Calculated properties

MEAM (force field) gives Ti3Pd5 (P4/mmm) (+0.8% biaxial strain in the (110) plane) a softest optical mode frequency at q = 0 (negative if unstable) of 76.91 cm-1.